Calculated properties

Q: What does DFT (PBEsol) give for orthorhombic Ga1 V1 (Cmcm) (biaxially strained by -0.75% in the (001) plane)?
A: The electronic density of states near the Fermi level (within about 0.2 eV) is 0.539 states/eV per atom, the Fermi-surface average of v<sub>F</sub> is 2.775 10⁵ m/s, the strain energy E<sub>s</sub> is 1.124 meV/atom and the mean in-plane stress σ<sub>∥</sub> (positive = tensile) is -1.900 GPa.

Task: estimate the AM05 result for tetragonal K2 Ni1 O2 Se2 Sr2 (I4/mmm).
Answer: electronic density of states near the Fermi level (within about 0.2 eV) 0.564 states/eV per atom, spin polarization near E<sub>F</sub> -75.04 % and largest atomic spin magnetic moment 0.801 μB

Q: What does DFT (PBEsol) give for monoclinic Ag1 Mn1 O2 (C2/m) (remark: not the ground state)?
A: The electronic density of states near the Fermi level (within about 0.2 eV) is 0.185 states/eV per atom, the Fermi-surface average of v<sub>F</sub> is 2.180 10⁵ m/s, the spin polarization near E<sub>F</sub> is 18.97 % and the largest atomic spin magnetic moment is 3.309 μB.

Task: estimate the DFT (PBEsol) result for orthorhombic ordered PbSi<sub>0.5</sub>Ge<sub>1.5</sub> (Imm2).
Answer: electronic density of states near the Fermi level (within about 0.2 eV) 0.318 states/eV per atom

Q: What does HSE06 hybrid DFT give for cubic F6 W1 Y1 (Fm-3m)?
A: The electronic density of states near the Fermi level (within about 0.2 eV) is 1.552 states/eV per atom.

Q: What does rSCAN give for Cu2CdSnSe2Te2 (Fmm2)?
A: The electronic density of states near the Fermi level (within about 0.2 eV) is 0.041 states/eV per atom.

Task: estimate the HSE06 hybrid DFT result for tetragonal Cr5 W3 (P4/mmm).
Answer: electronic density of states near the Fermi level (within about 0.2 eV) 0.425 states/eV per atom

Task: estimate the mBEEF result for Mn2CoGa (F-43m) (+3.6% biaxial strain in the (001) plane, other dimensions held).
Answer: electronic density of states near the Fermi level (within about 0.2 eV) 0.633 states/eV per atom, Fermi-surface average of v<sub>F</sub> 3.394 10⁵ m/s, spin polarization near E<sub>F</sub> -27.83 %, largest atomic spin magnetic moment 3.713 μB, strain energy E<sub>s</sub> 24.40 meV/atom and mean in-plane stress σ<sub>∥</sub> (positive = tensile) 8.160 GPa

Q: What does DFT (PBEsol) give for HfZr2Cu (P4/mmm)?
A: The electronic density of states near the Fermi level (within about 0.2 eV) is 0.793 states/eV per atom and the Fermi-surface average of v<sub>F</sub> is 2.930 10⁵ m/s.

Task: estimate the r²SCAN+rVV10 result for cubic Ni4 Rh1 Ta1 (F-43m) (biaxially strained by +0.75% in the (001) plane).
Answer: electronic density of states near the Fermi level (within about 0.2 eV) 1.030 states/eV per atom, strain energy E<sub>s</sub> 1.930 meV/atom and mean in-plane stress σ<sub>∥</sub> (positive = tensile) 3.339 GPa

Q: What does HSE06 hybrid DFT give for tetragonal B2 N1 Rh2 Sr1 (I4/mmm)?
A: The electronic density of states near the Fermi level (within about 0.2 eV) is 0.137 states/eV per atom, the G<sub>VRH</sub> is 73.12 GPa, the E<sub>Hill</sub> is 194.3 GPa, the elastic constant C<sub>11</sub> is 237.0 GPa, the elastic constant C<sub>12</sub> is 188.3 GPa and the elastic constant C<sub>13</sub> is 124.8 GPa.

Task: estimate the r²SCAN+SOC result for tetragonal Ga6 La1 Pd1 (P4/mmm) (remark: doubtful).
Answer: electronic density of states near the Fermi level (within about 0.2 eV) 0.273 states/eV per atom

Task: estimate the HSE06 hybrid DFT result for orthorhombic Co1 Mn1 Ru1 Sn1 (Pmmm).
Answer: electronic density of states near the Fermi level (within about 0.2 eV) 0.406 states/eV per atom, spin polarization near E<sub>F</sub> -26.55 % and largest atomic spin magnetic moment 4.199 μB

Task: estimate the HSE06 hybrid DFT result for Sn2S3Te (P3m1).
Answer: electronic density of states near the Fermi level (within about 0.2 eV) 0.199 states/eV per atom

Q: What does r²SCAN+rVV10 give for orthorhombic Hg1 Se2 Sn1 (Pmmn)?
A: The electronic density of states near the Fermi level (within about 0.2 eV) is 0.037 states/eV per atom.

Q: What does r²SCAN+SOC give for VNbCSn (P-6m2)?
A: The electronic density of states near the Fermi level (within about 0.2 eV) is 0.564 states/eV per atom.

Q: What does SCAN+rVV10 give for tetragonal Mg1 Ni1 Sc2 (P4/mmm)?
A: The electronic density of states near the Fermi level (within about 0.2 eV) is 0.707 states/eV per atom and the Fermi-surface average of v<sub>F</sub> is 3.711 10⁵ m/s.

Q: What does r²SCAN+SOC give for CaCuPtSi2 (I-4m2)?
A: The electronic density of states near the Fermi level (within about 0.2 eV) is 0.422 states/eV per atom.

Task: estimate the HSE06 hybrid DFT result for MgYSiGe2 (P3m1) (on the lattice of MgYGaGe2).
Answer: electronic density of states near the Fermi level (within about 0.2 eV) 0.376 states/eV per atom

Q: What does DFT (PBEsol) give for rhombohedral Bi4 Ga4 In1 P1 (R3m)?
A: The electronic density of states near the Fermi level (within about 0.2 eV) is 0.142 states/eV per atom.

Task: estimate the HSE06 hybrid DFT result for tetragonal Al1 Mn1 Rh2 (P4/mmm).
Answer: electronic density of states near the Fermi level (within about 0.2 eV) 0.233 states/eV per atom, spin polarization near E<sub>F</sub> 0.00 % and largest atomic spin magnetic moment 4.242 μB

Q: What does rSCAN give for cubic Cr1 V1 (Pm-3m) (at the lattice parameters of VMo) (remark: doubtful: the cells may be in different spin or electronic states, so their differences needn't come from the stated change)?
A: The electronic density of states near the Fermi level (within about 0.2 eV) is 1.282 states/eV per atom and the Fermi-surface average of v<sub>F</sub> is 3.195 10⁵ m/s.

Q: What does r²SCAN+rVV10 give for tetragonal Al1 Cu2 Ni1 (P4/mmm)?
A: The electronic density of states near the Fermi level (within about 0.2 eV) is 0.443 states/eV per atom and the Fermi-surface average of v<sub>F</sub> is 5.802 10⁵ m/s.

Task: estimate the HSE06 hybrid DFT result for tetragonal Au1 Ni1 (P4/nmm) (at a pressure of 8 GPa) (remark: doubtful: the cell isn't fully relaxed).
Answer: electronic density of states near the Fermi level (within about 0.2 eV) 0.342 states/eV per atom, spin polarization near E<sub>F</sub> -39.12 % and largest atomic spin magnetic moment 0.985 μB